crystal, space group, case, functional, remark, result
rhombohedral lanthanum aluminate, -, point defect P_i, r²SCAN with HSE06 band edges, a lower state may be missing, "ZPL for capture of a valence-band hole (initial charge state +1) 2.82 eV; Franck-Condon shift dFC for capture of a hole by a center of charge +1 0.99 eV; avg. phonon energy (h⁺ capture at q = +1) 52 meV; Huang–Rhys factor S (lower bound, hole capture, q = +1) 18.9; ΔEb (classical, nonradiative hole capture, q = +1) 0.86 eV; luminescence band width at 300 K for capture of a hole by the defect with charge +1 0.61 eV"
tetragonal InAlP2, "P-4m2, tetragonal", point defect Na_Al, HSE06, -, ZPL (e⁻ capture at q = -1) 1.60 eV; Franck–Condon relaxation energy on electron trapping by the -1 charge state 0.33 eV; mean phonon energy ħω for electron capture at q = -1 29 meV; lower-bound Huang-Rhys factor for capture of an electron by the defect with charge -1 11.2; classical nonradiative multiphonon (NMP) barrier for electron capture in charge state -1 1.25 eV; PL band maximum ħω_max for radiative capture of a CBM electron in charge state -1 1.28 eV
cubic InAl3As4, "P-43m, cubic", "point defect Na_Al, an ordered alloy", r²SCAN with HSE06 band edges + a polaron self-interaction correction, not converged with the cell's size; a charge may not be stable, ZPL (e⁻ capture at q = -1) 1.17 eV; Franck–Condon relaxation energy on electron trapping by the -1 charge state 0.29 eV; mean phonon energy ħω for electron capture at q = -1 26 meV; lower-bound Huang-Rhys factor for capture of an electron by the defect with charge -1 11.1; classical nonradiative multiphonon (NMP) barrier for electron capture in charge state -1 0.67 eV; photoluminescence linewidth at 300 K for recombination of a conduction-band electron with the defect in charge state -1 0.30 eV
monoclinic arsenic triselenide, "C2/m, monoclinic", "point defect Nb_As, on the 4i site with 6 Se neighbours at a mean 2.68 Å", r²SCAN+rVV10 with HSE06 band edges, a charge may not be stable; this method missed its lab check on levels, "ZPL for capture of a valence-band hole (initial charge state +1) 0.64 eV; Franck-Condon shift dFC for capture of a hole by a center of charge +1 0.19 eV; avg. phonon energy (h⁺ capture at q = +1) 18 meV; Huang–Rhys factor S (lower bound, hole capture, q = +1) 10.8; ΔEb (classical, nonradiative hole capture, q = +1) 0.26 eV; luminescence band width at 300 K for capture of a hole by the defect with charge +1 0.24 eV"
tetragonal MgZnSe2, "P-4m2, tetragonal", "point defect Ge_Se, an ordered alloy", r²SCAN+rVV10 with HSE06 band edges, -, "ZPL for capture of a valence-band hole (initial charge state -1) 1.87 eV; Franck-Condon shift dFC for capture of a hole by a center of charge -1 0.50 eV; avg. phonon energy (h⁺ capture at q = -1) 25 meV; Huang–Rhys factor S (lower bound, hole capture, q = -1) 19.8; ΔEb (classical, nonradiative hole capture, q = -1) 0.96 eV; luminescence band width at 300 K for capture of a hole by the defect with charge -1 0.39 eV"
rock-salt lead selenide, "Fm-3m, cubic", point defect P_i, r²SCAN+rVV10 with HSE06 band edges, a lower state may be missing; this method missed its lab check on levels, ZPL (e⁻ capture at q = 0) 0.40 eV; Franck–Condon relaxation energy on electron trapping by the 0 charge state 0.15 eV; mean phonon energy ħω for electron capture at q = 0 16 meV; lower-bound Huang-Rhys factor for capture of an electron by the defect with charge 0 9.2; classical nonradiative multiphonon (NMP) barrier for electron capture in charge state 0 0.11 eV; photoluminescence linewidth at 300 K for recombination of a conduction-band electron with the defect in charge state 0 0.21 eV
alpha-SnO, P4/nmm, interstitial Ta, DD-RSH-CAM, an unsure finite-size correction; a lower state may be missing; a charge may not be stable; this method missed its lab check on levels, ZPL for capture of a valence-band hole (initial charge state +1) 0.35 eV
cubic dysprosium oxide, "Ia-3, cubic", "point defect Re_Dy, on the 8a site with 6 O neighbours at a mean 2.28 Å", r²SCAN with HSE06 band edges, -, ZPL (e⁻ capture at q = +2) 3.11 eV; Franck–Condon relaxation energy on electron trapping by the +2 charge state 0.92 eV; mean phonon energy ħω for electron capture at q = +2 75 meV; lower-bound Huang-Rhys factor for capture of an electron by the defect with charge +2 12.2; classical nonradiative multiphonon (NMP) barrier for electron capture in charge state +2 1.31 eV; photoluminescence linewidth at 300 K for recombination of a conduction-band electron with the defect in charge state +2 0.65 eV